Simulation summary

| Formula | Symmetry | Case | Theory | Remark | Result | experiment |
|---|---|---|---|---|---|---|
| monoclinic AgCrFO3 | C2/m, monoclinic | - | PET-OMat-S+D3(BJ) (machine-learned potential) | - | lowest zone-center optical phonon frequency (negative if imaginary) 40.87 1/cm | - |
| InAl5P4Sb2 | P3m1 | - | DFT (r2SCAN) | - | cell length a 4.060 angstrom; unit-cell edge length c 20.19 angstrom | - |
| L10 CoPt | P4/mmm | Na substituting for Co, 1 in 16 | PET-OMat-S (machine-learned potential) | - | substitution energy 0.86 eV | - |
| monoclinic Ga8N7P | Cm, monoclinic | neutral V_Ga center (site 5 of 6), 32-site supercell | DFT-LDA | doubtful: the moment doesn't fit the electron count, so bands are partly filled on this k-mesh | calculated width of the largest electronic gap close to E_F 0.957 eV; calculated gap between the highest occupied and lowest unoccupied levels 0.000 eV | - |
| monoclinic HgTe3Zn2 | C2, monoclinic | Ag_Hg center, substituted fraction x = 1/4 | MACE-MPA-0 (machine-learned potential) | - | substitution energy 0.30 eV | - |
| tetragonal Cr8TiV3 | P-4m2, tetragonal | - | DFT (PBEsol) | - | volume per atom 12.3 Å³/atom | - |
| tetragonal Cr4Mo5 | I4/mmm, tetragonal | W_Mo center (14-fold site), x_W = 20% | DFT (PBEsol) | - | electronic DOS in a window of about ±0.4 eV centered on the Fermi energy 0.773 states/eV per atom | - |
| trigonal CN5Ta2W4 | P3m1, trigonal | Ti_W center (site 1 of 4), x_Ti = 25% | HISS | - | electronic DOS in a window of about ±0.4 eV centered on the Fermi energy 0.212 states/eV per atom | - |
| GdCo2B2 | I4/mmm | - | PBEsol+DMFT | - | largest screened d-shell local moment in the paramagnetic phase 0.047 Bohr magnetons; largest unscreened (instantaneous) d-shell local moment 1.411 Bohr magnetons; quasiparticle mass renormalization 1.143 | - |
| monoclinic O6Si2Ti | Cc, monoclinic | - | DFT (PBEsol) | - | mean Si–neighbor distance (4 nearest neighbors) 1.627 angstrom; mean Ti–neighbor distance (4 nearest neighbors) 1.801 angstrom | - |
| orthorhombic Al2Fe | Fddd, orthorhombic | Rh_Fe center, substituted fraction x = 1/16 | DFT (r2SCAN) | doubtful: the moment doesn't fit the electron count, so bands are partly filled on this k-mesh | total magnetic moment per cell 0.852 Bohr magnetons; maximum spin magnetic moment on a single atom 1.776 Bohr magnetons | - |
| orthorhombic Al3PtTaTi | Amm2, orthorhombic | - | r2SCAN+SOC | - | electronic DOS in a window of about ±0.2 eV centered on the Fermi energy 0.427 states/eV per atom | - |
| ScZrRuGa | P4mm | - | r2SCAN+rVV10 | - | electronic DOS in a window of about ±0.4 eV centered on the Fermi energy 0.354 states/eV per atom | - |
| tetragonal InP | P42/mnm, tetragonal | (0 0 1) surface, 6.2 Å thick film | r2SCAN+D3(BJ) | - | ionization potential (IP) 5.26 eV | InP (F-43m): ionisation energy 5.75 eV |
| rhombohedral Br6K3La | R-3, rhombohedral | (11-20) surface, 8.2 Å thick film | rev-vdW-DF2 | - | electron affinity χ 2.24 eV | - |
| tetragonal CoSi2Ti2 | P4/mbm, tetragonal | (1 0 0) surface, 11.8 Å thick film | DFT (PBEsol) | - | surface energy 2.55 J/m2 | - |
| orthorhombic AgMo3 | Cmmm, orthorhombic | (0 1 0) surface, 8.7 Å thick film | DFT (PBEsol) | - | electronic DOS in a window of about ±0.2 eV centered on the Fermi energy 0.846 states/eV per atom | - |
| monoclinic C8Si5Ti3 | Pm, monoclinic | neutral V_Ti center (site 1 of 3), 32-site supercell | HISS | - | calculated width of the largest electronic gap close to E_F 0.941 eV; calculated gap between the highest occupied and lowest unoccupied levels 0.941 eV | - |
| AlB2-type ZrB2 | P6/mmm | (10-11) surface, 12.9 Å film | r2SCAN+SOC | - | surface energy 2.94 J/m2 | - |
| rhombohedral HS2Ta | R3m, rhombohedral | nanosheet, 1L | TASK | - | ionization potential (IP) 6.93 eV | - |
| monoclinic AsGaIn2P2 | Pm, monoclinic | neutral V_P center (site 2 of 4), vs. pure elements, 24 atoms/cell | SevenNet-l3i5 (machine-learned potential) | - | E_form 2.27 eV | - |
| InSb-IV | Cmcm, orthorhombic | (1 1 0) surface, 4.3 Å thick film | r2SCAN+rVV10 | doubtful: the cells may differ in a second way, such as a distortion that only some of them made, so their differences needn't come from the stated change | workfunction 4.79 eV | InSb (F-43m): work function 4.75 eV (single crystal, (110) face, n-type) |
| 2H-SnS2 | P-3m1 | Be substituting for Sn, 1 in 9 | HSE06+D3(BJ) | doubtful: the cells may be in different spin or electronic states, so their differences needn't come from the stated change | calculated width of the largest electronic gap close to E_F 1.301 eV | undoped SnS2 (hexagonal, P-3m1): band gap 2.3 eV |
| monoclinic Bi2Cu4In3Sn3 | Cm, monoclinic | - | MACE-MPA-0 (machine-learned potential) | - | volume per atom 23.8 Å³/atom | - |
| S3SeSnTi | - | neutral V_S center (site 4 of 6) in a sheet, 36-site supercell | DFT-LDA | doubtful | electron affinity χ 5.66 eV | - |
| monoclinic As2BaO8Ti | C2/m, monoclinic | Ge_As center, substituted fraction x = 1/8 | HISS | - | calculated width of the largest electronic gap close to E_F 3.660 eV; calculated gap between the highest occupied and lowest unoccupied levels 3.660 eV; total magnetic moment per cell 1 Bohr magnetons; maximum spin magnetic moment on a single atom 0.808 Bohr magnetons | - |
| YGe2TaO8 | I-4m2 | - | DD-RSH-CAM | - | calculated width of the largest electronic gap close to E_F 6.541 eV; calculated gap between the highest occupied and lowest unoccupied levels 6.541 eV | - |
| monoclinic Fe4Mn3 | C2/m, monoclinic | (1 1 0) surface, 3.8 Å thick film | DFT (r2SCAN) | - | magnetic moment per atom 3.16 μB per atom | - |
| tetragonal AlMgNi2 | P4/mmm, tetragonal | (1 1 0) surface, 6.1 Å thick film | hybrid DFT (HSE06) | - | workfunction 4.35 eV | - |
| trigonal Pt2SSe5Ti | P3m1, trigonal | I_S center, substituted fraction x = 1/4 | DFT (r2SCAN) | doubtful: it includes the strain energy of another functional's geometry | substitution energy 0.80 eV | - |
| hexagonal MgYZn4 | P6/mmm, hexagonal | neutral Mg_i center, vs. pure elements, 36 atoms/cell | MS-PBEl | doubtful: it includes the strain energy of another functional's geometry | E_form 1.29 eV | - |
| monoclinic CsKO | C2/m, monoclinic | - | DFT (PBEsol) | - | volume per atom 31.0 Å³/atom | - |